First-principles data

Compound; System; Functional; Remark; Result
aqueous-phase Si–C bond cleavage by H2O in a Si(OH)3-CH3 cluster model of low-k organosilicate glass; in neat water with 4 additional explicit waters, direct route without adduct formation; PBE0-D3(BJ)/SMD//B3LYP-D4; this method missed its lab check; "Gibbs energy of the reactant complex relative to the separated reactants (25 °C) 10.2 kJ/mol; Gibbs energy of the transition state relative to the separated reactants (Si-O forms, Si-C breaks and 2 H transfers, 25 °C) 196.3 kJ/mol; Gibbs energy of the product complex relative to the separated reactants (25 °C) -65.9 kJ/mol"
Ge–H oxidation in GeH(SiH3)2–H (SiGe model cluster) by ClO⁻(aq); +3 explicit H2O, 1 M etchant, 1-step oxidation; LC-ωPBE-D3(BJ)/SMD//B3LYP-D4; this method missed its lab check; "Gibbs energy of the reactant complex relative to the separated reactants (25 °C) 32.0 kJ/mol; Gibbs energy of the transition state relative to the separated reactants (Ge-O forms, H-O forms, Ge-H breaks and O-Cl breaks, 25 °C) 153.6 kJ/mol; Gibbs energy of the product complex relative to the separated reactants (25 °C) -304.7 kJ/mol"
Ge–Si oxidation by H2SO5(aq) in SiGe modeled as the GeH2(OH)-SiH3 cluster; 3 additional explicit water molecules, 1 M preassociated etchant, stepwise oxidation; LC-ωPBE-D3(BJ)/SMD//B3LYP-D4; this method missed its lab check; "Gibbs energy of the reactant complex relative to the separated reactants (25 °C) 9.8 kJ/mol; Gibbs energy of the intermediate relative to the separated reactants (with the bond whole, 25 °C) 78.0 kJ/mol; Gibbs energy of the second transition state relative to the separated reactants (Ge-O forms, Ge-Si breaks, O-O breaks and H transfer, 25 °C) 99.3 kJ/mol; Gibbs energy of the product complex relative to the separated reactants (25 °C) -449.3 kJ/mol"
H2SO4-promoted hydrolysis of the Si-O linkage of Si(OH)3-OH in water; 3 more waters included explicitly, 1 mol dm⁻³ etchant with its components already associated, proceeds associatively; LC-ωPBE-D3(BJ)/SMD//B3LYP-D4; this method missed its lab check; "Gibbs energy of the reactant complex relative to the separated reactants (25 °C) 18.9 kJ/mol; Gibbs energy of the first intermediate relative to the separated reactants (adduct, 25 °C) 54.5 kJ/mol; Gibbs energy of the second intermediate relative to the separated reactants (adduct, 25 °C) 59.6 kJ/mol; Gibbs energy of the third transition state relative to the separated reactants (Si-O breaks, 25 °C) 66.4 kJ/mol; Gibbs energy of the product complex relative to the separated reactants (25 °C) 16.4 kJ/mol"
Si–N bond cleavage by aqueous H2PO4⁻ in the silicon nitride cluster model Si(NH2)2(OH)-N(SiH3)2; 3 extra explicit H2O, [etchant] = 1 M, associative pathway; LC-ωPBE-D3(BJ)/SMD//B3LYP-D4; this method missed its lab check; "Gibbs energy of the reactant complex relative to the separated reactants (25 °C) -0.9 kJ/mol; Gibbs energy of the first transition state relative to the separated reactants (Si-O forms, 25 °C) 28.7 kJ/mol; Gibbs energy of the first intermediate relative to the separated reactants (adduct, 25 °C) 22.4 kJ/mol; Gibbs energy of the second transition state relative to the separated reactants (H transfer, 25 °C) 23.4 kJ/mol; Gibbs energy of the second intermediate relative to the separated reactants (adduct, 25 °C) -20.8 kJ/mol; Gibbs energy of the third transition state relative to the separated reactants (H transfer, 25 °C) 1.1 kJ/mol"
aqueous cleavage of the B-O bond of [BF3-OH]⁻ by HF with H3O⁺; direct mechanism with no adduct intermediate, 3 additional explicit waters, preformed etchant complex at 1 mol/L; PBE0-D3(BJ)/SMD//B3LYP-D4; this method missed its lab check; Gibbs energy of the reactant complex relative to the separated reactants (25 °C) -6.7 kJ/mol
Ge-Si bond breaking by F⁻(aq) in SiGe modeled as a GeH2(SiH3)-SiH3 cluster; microsolvated by 6 additional H2O, c(etchant) = 1 mol/L, direct path without an adduct; r²SCAN-D4/SMD//B3LYP-D4; this method missed its lab check; "Gibbs energy of the reactant complex relative to the separated reactants (25 °C) 21.1 kJ/mol; Gibbs energy of the first intermediate relative to the separated reactants (with the bond broken and a new group on the center, 25 °C) 166.5 kJ/mol; Gibbs energy of the second intermediate relative to the separated reactants (with the bond broken and a new group on the center, 25 °C) 161.8 kJ/mol; Gibbs energy of the third transition state relative to the separated reactants (H transfer, 25 °C) 155.7 kJ/mol; Gibbs energy of the product complex relative to the separated reactants (25 °C) 53.1 kJ/mol"
the aqueous oxidation of the Si-H bond of SiH3-H by H2O2 with F⁻; 3 further explicit waters, etchant at 1 mol/L, its parts already together, multistep oxidation; LC-ωPBE-D3(BJ)/SMD//B3LYP-D4; this method missed its lab check; "Gibbs energy of the reactant complex relative to the separated reactants (25 °C) 18.0 kJ/mol; Gibbs energy of the first transition state relative to the separated reactants (Si-O forms and 2 H transfers, 25 °C) 75.0 kJ/mol; Gibbs energy of the intermediate relative to the separated reactants (adduct, 25 °C) 76.8 kJ/mol; Gibbs energy of the second transition state relative to the separated reactants (H-O forms, Si-H breaks, O-O breaks and H transfer, 25 °C) 141.2 kJ/mol; Gibbs energy of the product complex relative to the separated reactants (25 °C) -404.2 kJ/mol"
H2F3⁻ etching step on Si(OH)2-O in the Si(OH)2O(SiH2O)4 ring model of SiO2, cleaving its Si-O bond in water; 3 extra explicit H2O, [etchant] = 1 M, associative pathway; ωB97M-V/C-PCM//B3LYP-D4; this method missed its lab check; "Gibbs energy of the reactant complex relative to the separated reactants (25 °C) 11.3 kJ/mol; Gibbs energy of the first transition state relative to the separated reactants (Si-F forms and H transfer, 25 °C) 41.9 kJ/mol; Gibbs energy of the intermediate relative to the separated reactants (adduct, 25 °C) 28.2 kJ/mol; Gibbs energy of the second transition state relative to the separated reactants (Si-O breaks and 2 H transfers, 25 °C) 44.0 kJ/mol; Gibbs energy of the product complex relative to the separated reactants (25 °C) 3.3 kJ/mol"
the aqueous cleavage of the Si-N bond of Si(NH2)3-NH2 (a cluster model of silicon nitride) by acid hydrolysis with H3O⁺; no further explicit waters, etchant at 1 mol/L, associative path; LC-ωPBE-D3(BJ)/SMD//B3LYP-D4; "this method missed its lab check; with so few waters the separated reactants lie too high, so the etchant seems too reactive"; "Gibbs energy of the reactant complex relative to the separated reactants (25 °C) -103.7 kJ/mol; Gibbs energy of the first transition state relative to the separated reactants (Si-O forms and H transfer, 25 °C) -44.0 kJ/mol; Gibbs energy of the intermediate relative to the separated reactants (adduct, 25 °C) -168.4 kJ/mol; Gibbs energy of the second transition state relative to the separated reactants (Si-N breaks, 25 °C) -127.0 kJ/mol; Gibbs energy of the product complex relative to the separated reactants (25 °C) -153.6 kJ/mol"
Ge–O bond cleavage in Ge(OH)3-OSiH3 (a cluster model of SiGe oxide) by aqueous HF2⁻; 6 extra explicit H2O, [etchant] = 1 M, associative pathway; LC-ωPBE-D3(BJ)/SMD//B3LYP-D4; this method missed its lab check; "Gibbs energy of the reactant complex relative to the separated reactants (25 °C) 17.2 kJ/mol; Gibbs energy of the first transition state relative to the separated reactants (Ge-F forms, 25 °C) 34.9 kJ/mol; Gibbs energy of the intermediate relative to the separated reactants (adduct, 25 °C) 18.5 kJ/mol; Gibbs energy of the second transition state relative to the separated reactants (Ge-O breaks and H transfer, 25 °C) 43.2 kJ/mol; Gibbs energy of the product complex relative to the separated reactants (25 °C) 6.4 kJ/mol"
the aqueous cleavage of the Si-F bond of Si(OH)3-F by OH⁻; 2 further explicit waters, etchant at 1 mol/L, associative path; DLPNO-CCSD(T)/CBS//B3LYP-D4 plus ωB97M-V/SMD solvation; this method missed its lab check; "Gibbs energy of the reactant complex relative to the separated reactants (25 °C) -35.4 kJ/mol; Gibbs energy of the first transition state relative to the separated reactants (Si-O forms and H transfer, 25 °C) 18.8 kJ/mol; Gibbs energy of the intermediate relative to the separated reactants (adduct, 25 °C) -33.0 kJ/mol; Gibbs energy of the second transition state relative to the separated reactants (Si-F breaks, 25 °C) -25.1 kJ/mol; Gibbs energy of the product complex relative to the separated reactants (25 °C) -45.3 kJ/mol"